Simulation summary

Calculations on Ta₂VRe intermetallic (Fm3̄m, no. 225) with r2SCAN yield a crystallographic density Dx of 15.58 g/cm3, an atomization energy per atom of 7.34 eV per atom and an electronic density of states at the Fermi level N(EF) of 0.81 per eV per atom.
Calculations on potassium ytterbium manganese oxide (KYbMn₂O₆) (Cmmm, no. 65) with r2SCAN yield a crystallographic density Dx of 6.64 g/cm3, an energy above the convex hull of competing phases of 91 meV per atom and an atomization energy per atom of 4.97 eV per atom.